{"formula": "MoCrC2", "sg": "P63/mmc", "xc": "PET-OMat-S (machine-learned potential)", "elastic tensor component C44 [GPa]": 280.1}
{"formula": "YSc₂N₃", "sg": "C2/m", "case": "uniaxial strain ε = +0.75% along [010]", "xc": "DFT (PBE)", "electronic DOS in a window of about ±0.4 eV centered on the Fermi energy [states/eV per atom]": 0.038}
{"formula": "Al5P2As3", "sg": "R3m", "case": "-1% biaxial strain in the (0001) plane", "xc": "DFT (PBE)", "out-of-plane strain normal to (0001) [%]": 0.513}
{"formula": "ordered Hf₀.₅Ti₀.₅O₂", "sg": "I4̄m2", "case": "(001) biaxial strain, ε = -1.6%", "xc": "revPBE", "total energy per atom referenced to zero strain [meV/atom]": 5.662, "average in-plane stress (σxx + σyy)/2 (tensile > 0) [GPa]": -4.115}
{"formula": "Hf₃Si₃N₈", "sg": "Pm", "xc": "PET-OMat-S (machine-learned potential)", "enthalpy of formation [eV per atom]": -1.2}
{"formula": "AuCuSnBi", "sg": "P3m1", "xc": "PET-MAD-S 1.6 (machine-learned potential)", "remark": "without LO-TO splitting", "highest-frequency Γ mode without LO–TO splitting [cm⁻¹]": 184}
{"formula": "ordered SnS₁.₇₅Te₀.₂₅", "sg": "R3m", "case": "(0001) biaxial strain, ε = +2%", "xc": "HSE06 hybrid DFT", "calculated VBM–CBM gap [eV]": 1.0}
{"formula": "GeSb₂Se₂Te₂", "case": "two-dimensional structure", "xc": "DFT-LDA", "calculated direct band gap [eV]": 0.457}